{"compound": "amorphous Al₂O₃ with 7.2×10¹⁴ F atoms/cm²", "system": "reaction Al(C2H5)2* + F* + Zn(C2H5)2(g) → Al(C2H5)3* + ZnF(C2H5)(g) at a top Al atom (originally bonded to 2 O and 2 F), cell area 1.11 nm²", "method": "ωB97M-V//r2SCAN+rVV10", "remark": "not checked against measurements; a state may be metastable; one patch of a glass that a learned potential made; the surface is metastable, as it has a lower form", "ligand uptake energy (negative = exothermic) [eV]": 2.14}
{"compound": "(01-12) face of α-AlF₃ after addition of one AlF₃ formula unit", "system": "reaction Al(CH3)* + F* + Al(CH3)3(g) → Al(CH3)2* + AlF(CH3)2(g) at the added Al atom (originally bonded to 5 F), cell area 1.92 nm²", "method": "ωB97M-V//r2SCAN+rVV10", "remark": "not checked against measurements", "ligand uptake energy (negative = exothermic) [eV]": 0.26}
{"compound": "amorphous SiO2 with 1.4 free OH per nm²", "system": "reaction Si* + CH3SH(g) → Si(SCH3)* + H* (on O) at a top Si atom (originally bonded to 4 O), 1.45 nm² cell", "method": "HSE06-D3(BJ)//r2SCAN+rVV10", "remark": "not checked against measurements; one patch of a glass that a learned potential made; the site is in a strained three-membered ring; the surface is metastable, as it has a lower form", "ligand uptake energy (negative = exothermic) [eV]": -1.28}
{"compound": "fluorinated β-Ga2O3(010), with 11.6 F per nm²", "system": "reaction Ga* + F* + Hacac(g) → Ga(acac)* + HF(g) at a top Ga atom (originally bonded to 3 F and 2 O), 1.37 nm² cell", "method": "ωB97M-V//r2SCAN+rVV10", "remark": "not checked against measurements; the surface is metastable, as it has a lower form", "ligand uptake energy (negative = exothermic) [eV]": -1.12}
{"compound": "HfF₄(100)", "system": "reaction HfH* + F* + SiH4(g) → HfH2* + SiH3F(g) at a top Hf atom (originally bonded to 6 F), cell area 1.52 nm²", "method": "rev-vdW-DF2//r2SCAN+rVV10", "remark": "not checked against measurements", "ligand uptake energy (negative = exothermic) [eV]": 0.97}
{"compound": "bare monoclinic HfO2(-111)", "system": "reaction Hf* + CH3COOH(g) → Hf(CH3COO)* + H* (on O) at a top Hf atom (originally bonded to 6 O), 1.31 nm² cell", "method": "r2SCAN+rVV10", "remark": "not checked against measurements", "ligand uptake energy (negative = exothermic) [eV]": -3.00}
{"compound": "fluorinated (110)-oriented rutile SnO₂ with a surface fluorine concentration of 9.3 atoms nm⁻²", "system": "reaction SnCl* + F* + HCl(g) → SnCl2* + HF(g) at a top Sn atom (originally bonded to 5 O and 1 F), cell area 1.29 nm²", "method": "r2SCAN+rVV10", "remark": "not checked against measurements; a state may be metastable; sensitive to the slab's thickness", "ligand uptake energy (negative = exothermic) [eV]": 2.51}
{"compound": "NiCl₂(10-14)", "system": "reaction Ni(hfac)* + Cl* + Hhfac(g) → Ni(hfac)2* + HCl(g) at a top Ni atom (originally bonded to 5 Cl), cell area 1.44 nm²", "method": "HSE06-D3(BJ)//r2SCAN+rVV10", "remark": "not checked against measurements; crowded by its periodic images", "ligand uptake energy (negative = exothermic) [eV]": 0.37}
{"compound": "fluorinated bixbyite In2O3(111), with 3.4 F per nm²", "system": "reaction In* + pyridine(g) → In(py)* (py = pyridine) at a top In atom (originally bonded to 3 O and 3 F), 1.78 nm² cell", "method": "r2SCAN+rVV10", "remark": "not checked against measurements; a state may be metastable", "ligand uptake energy (negative = exothermic) [eV]": -0.75}
{"compound": "fluorine-terminated m-HfO₂(-111) with a F surface density of 18.3 nm⁻²", "system": "reaction HfCl3* + F* + SiCl4(g) → HfCl4* + SiFCl3(g) at a top Hf atom (originally bonded to already come out onto the surface, 6.3 Å from its site, and has 6 F), for a reconstructed variant of the surface, lateral cell area 1.31 nm²", "method": "HSE06-D3(BJ)//r2SCAN+rVV10", "remark": "not checked against measurements; a state may be metastable; includes a rearrangement of the surface; the surface has many rebuilt forms, and lower ones may exist; the surface is metastable, as it has a lower form", "ligand uptake energy (negative = exothermic) [eV]": -0.07}
{"compound": "fluorine-passivated wurtzite ZnO(10-10) with 11.9 fluorine atoms per nm²", "system": "reaction Zn(THF)* + THF(g) → Zn(THF)2* at a top Zn atom (originally bonded to 4 F and 1 O), cell area 1.34 nm²", "method": "RPBE//r2SCAN+rVV10", "remark": "not checked against measurements; the surface is metastable, as it has a lower form", "ligand uptake energy (negative = exothermic) [eV]": -0.05}
{"compound": "HfF₄(100)", "system": "reaction Hf* + pyridine(g) → Hf(py)* (py = pyridine) at a top Hf atom (originally bonded to 6 F), cell area 1.52 nm²", "method": "rev-vdW-DF2//r2SCAN+rVV10", "remark": "not checked against measurements", "ligand uptake energy (negative = exothermic) [eV]": -1.66}
{"compound": "CaF₂(111)", "system": "reaction Ca* + NH3(g) → Ca(NH3)* at a top Ca atom (originally bonded to 7 F), cell area 1.52 nm²", "method": "rev-vdW-DF2//r2SCAN+rVV10", "remark": "not checked against measurements", "ligand uptake energy (negative = exothermic) [eV]": -0.57}
{"compound": "fluorinated anatase TiO₂(101) at an F density of 10.3 per nm²", "system": "reaction Ti(hfac)* + F* + Hhfac(g) → Ti(hfac)2* + HF(g) at a top Ti atom (originally bonded to 4 O and 2 F), cell area 1.16 nm²", "method": "RPBE//r2SCAN+rVV10", "remark": "not checked against measurements; a state may be metastable; crowded by its periodic images", "ligand uptake energy (negative = exothermic) [eV]": 1.32}
{"compound": "LiF(100)", "system": "reaction Li* + F* + C2H6(g) → Li(C2H5)* + HF(g) at a top Li atom (originally bonded to 5 F), cell area 1.18 nm²", "method": "ωB97M-V//r2SCAN+rVV10", "remark": "not checked against measurements", "ligand uptake energy (negative = exothermic) [eV]": 3.78}
{"compound": "β-ZrF₄(100) with one additional formula unit of ZrF₄", "system": "reaction Zr(NMe2)* + F* + HNMe2(g) → Zr(NMe2)2* + HF(g) at the added Zr atom (originally bonded to 6 F), cell area 1.54 nm²", "method": "RPBE//r2SCAN+rVV10", "remark": "not checked against measurements; a state may be metastable", "ligand uptake energy (negative = exothermic) [eV]": 1.42}